[HSE06 + SOC] junction between InGaAs (In fraction 0.5) and Al₀.₂₅Ga₀.₇₅As₀.₆₂₅Sb₀.₃₇₅ (substrate: InP(001)): CBO (Al₀.₂₅Ga₀.₇₅As₀.₆₂₅Sb₀.₃₇₅ relative to In₀.₅Ga₀.₅As) = 0.564 eV, VBO (In₀.₅Ga₀.₅As relative to Al₀.₂₅Ga₀.₇₅As₀.₆₂₅Sb₀.₃₇₅) = -0.231 eV, calculated Eg(In₀.₅Ga₀.₅As) = 0.652 eV, calculated Eg(Al₀.₂₅Ga₀.₇₅As₀.₆₂₅Sb₀.₃₇₅) = 0.985 eV